DFT results

[HSE06@PBE] InAl2As2Sb (Imm2): calculated Eg (direct) = 1.314 eV
[PBE+D3(BJ)] InTaCl8 (P2, no. 3), -0.75% biaxial strain in the (010) plane: cell length a = 5.862 Å, length of lattice vector b = 7.894 Å, unit cell dimension c = 6.045 Å, crystal density = 3.480 g/cm^3, mean distance to the closest neighbouring atom = 2.343 Å, shortest bond length from Ta to its first coordination sphere = 2.262 Å
[SevenNet-l3i5 (machine-learned potential)] AuCd (Pm-3m, no. 221), on the lattice of AuZn (remark: without LO-TO splitting): ω_max(Γ) = 162 cm⁻¹
[PET-MAD-S 1.6 (machine-learned potential)] LuVN2F2 (P-4m2, no. 115) (remark: without LO-TO splitting): ω_max(Γ) = 609 cm⁻¹